Task: estimate the PBEsol result for B substituting for C (4-fold site) in Zr2Al2Si2C5 [R-3m] (1 in 15).
Answer: substitution energy E_sub 1.57 eV

Q: What does PBEsol give for a (110) slab of iron aluminum boride Fe3Al2B2 [Cmmm] (11.4 Å thick)?
A: The surface formation energy is 3.21 J/m^2.

Q: What does HSE06 give for CsSr2SbO5 [Immm]?
A: The cell volume per atom is 16.5 Å3/atom.

Q: What does PBEsol give for the calcium rhodium nitride Ca2RhN2 [I4/mmm]?
A: The density of states within about 0.2 eV of the Fermi energy is 0.687 states/eV per atom, the GH is 49.87 GPa, the Young's modulus (Voigt–Reuss–Hill average) is 126.9 GPa, the C11 is 122.5 GPa, the C12 is 66.60 GPa and the C13 is 61.55 GPa.

Q: What does HISS give for a (010) slab of SrHOBr [C2/m] (6.4 Å thick)?
A: The ionization energy is 7.24 eV.

Q: What does r2SCAN+D3(BJ)-ATM give for a (11-20) slab of AlGeO3 [P-31m] (4.8 Å thick)?
A: The surface formation energy is 1.75 J/m^2.

Q: What does HISS give for Zr substituting for Hf in CuBiHfS4 [Imma] (1 in 4)?
A: The theoretical largest spacing between adjacent energy levels near the Fermi level is 1.458 eV and the theoretical E_gap (HOMO-LUMO) is 1.458 eV.

Q: What does r2SCAN give for a neutral In interstitial in In2AlAsSb2 [I-4m2] (30-atom cell)?
A: The theoretical largest spacing between adjacent energy levels near the Fermi level is 0.385 eV and the theoretical E_gap (HOMO-LUMO) is 0.000 eV.

Task: estimate the PBEsol result for a (100) slab of Y-Ru-Sn compound YRuSn3 [I4mm] (7.0 Å thick) (remark: doubtful: the cell's symmetry or starting geometry may have kept it from a lower structure).
Answer: work function φ 4.24 eV

Q: What does HSE06 give for the (110) surface of Cs2RbGaF6 [Fm-3m] (6.5 Å film)?
A: The electron affinity is 1.30 eV.

Q: What does HSE06 give for Ag5Sn [R32]?
A: The bulk modulus K is 84 GPa.

Task: estimate the r2SCAN result for Pb substituting for Ti in γ-TiAl [P4/mmm] (1 in 16).
Answer: density of states within about 0.4 eV of the Fermi energy 0.742 states/eV per atom

Q: What does TM give for the potassium silver indium chloride KAgInCl6 [C2] (remark: doubtful: it includes the strain energy of another functional's geometry)?
A: The formation energy per atom is -1.15 eV atom⁻¹.

Q: What does vdW-DF2 give for copper at the iron position (Cu_Fe) in L12 Fe3Pt [Pm-3m] (site fraction 1/24)?
A: The density of states within about 0.4 eV of the Fermi energy is 1.044 states/eV per atom, the near-EF spin polarization is -46.18 %, the total spin moment ms of the cell is 63.6 μB and the largest atomic spin magnetic moment is 2.633 μB.

Q: What does PBEsol give for a (010) slab of V-Au compound VAu [P21/m] (4.1 Å thick)?
A: The surface formation energy is 1.74 J/m^2.

Q: What does PET-OMat-S (machine-learned potential) give for the neutral cadmium self-interstitial (Cd_i) in lead cadmium selenide Pb2CdSe3 [P-3m1] (24-atom cell, chemical potentials of the pure elements)?
A: The defect formation energy is 1.81 eV.

Q: What does r2SCAN+D3(BJ)-ATM give for a (001) slab of barium titanium oxide [C2/c] (5.9 Å thick)?
A: The ionization energy is 5.70 eV.

Q: What does PET-OMat-S (machine-learned potential) give for Hf2N2Se [P63/mmc]?
A: The cell volume per atom is 15.1 Å3/atom.

Task: estimate the PBEsol result for neutral nickel in an interstitial position (Ni_i) in EuGe2-type barium silicide (Si-rich environment, 54 atoms per supercell).
Answer: defect formation energy 0.68 eV

Task: estimate the r2SCAN result for boron at the nitrogen position (B_N) in zirconium molybdenum nitride ZrMo2N3 [P63/mcm] (x_B = 16.7%).
Answer: cell parameter a 5.130 Å, cell parameter along the c axis 5.790 Å, average of the 6 shortest interatomic distances from the doping site 2.247 Å and change in cell volume per atom 2.866 %

Q: What does r2SCAN give for a (100) slab of thallium iron selenide TlFeSe2 [C2/m] (15.4 Å thick) (remark: not the ground state; doubtful)?
A: The density of states within about 0.2 eV of the Fermi energy is 0.660 states/eV per atom.

Q: What does PBEsol give for the Ti-Pd-In-Bi compound Ti2Pd2InBi [I-42d]?
A: The cell volume per atom is 19.9 Å3/atom.

Task: estimate the r2SCAN result for tin at the silicon position (Sn_Si) (next to 4 Ni and 6 V) in vanadium nickel silicide VNiSi [P3m1] (site fraction 1/12) (remark: doubtful).
Answer: substitution energy E_sub 1.13 eV

Q: What does HSE12s give for Zr substituting for Ca in Ca6Ag16N [Im-3m] (1 in 12)?
A: The density of states within about 0.4 eV of the Fermi energy is 0.353 states/eV per atom.

Task: estimate the r2SCAN result for manganese at the platinum position (Mn_Pt) in Pt-Ni-Cu-Al compound PtNiCu2Al6 [Cm] (site fraction 1/4).
Answer: density of states within about 0.4 eV of the Fermi energy 0.237 states/eV per atom

Q: What does MACE-MPA-0 (machine-learned potential) give for the neutral tin vacancy (V_Sn) (site 2 of 3) in La-Ir-Pt-Sn compound La2Ir3PtSn4 [P-4m2] (30-atom cell, chemical potentials of the pure elements)?
A: The defect formation energy is 2.48 eV.

Q: What does MACE-MPA-0 (machine-learned potential) give for the Ca-Pt-Au compound Ca2PtAu [P4/mmm]?
A: The lowest zone-center optical phonon frequency (negative if imaginary) is 55.95 1/cm.

Q: What does HSE06 give for BaSr3Pd2Ag6Ga8 [Fmm2]?
A: The formation energy per atom is -0.40 eV atom⁻¹.

Task: estimate the PBEsol result for a (001) slab of Au-Sn compound AuSn4 (around 10 angstroms thick, outermost tin swapped out for antimony).
Answer: work function φ 4.28 eV

Task: estimate the PBEsol result for a (10-11) slab of Ca-Mg compound CaMg3 [P63/mmc] (11.8 Å thick).
Answer: surface formation energy 0.72 J/m^2

Q: What does PBEsol give for a (101) slab of Ta-W-Mn compound Ta3WMn2 (film thickness ~12 Å, {310}-oriented with respect to the parent cubic axes, Cr in place of the outermost Mn)?
A: The total magnetic moment per atom is 0.17 μ_B/atom.

Task: estimate the r2SCAN result for Ca substituting for Mg in MgMnSn [P4/nmm] (1 in 8).
Answer: density of states within about 0.4 eV of the Fermi energy 0.426 states/eV per atom, near-EF spin polarization -23.73 %, total spin moment ms of the cell 31.36 μB and largest atomic spin magnetic moment 4.098 μB